First-principles data

Sc3Cu2Ga (space group Fd-3m, cubic), N_i center
functional: r2SCAN meta-GGA
ΔM_tot of the cell on adding one N atom: 0.00 μ_B

LaY2Co (space group Pnma, orthorhombic), N_i center
functional: r2SCAN meta-GGA
ΔM_tot of the cell on adding one N atom: -0.34 μ_B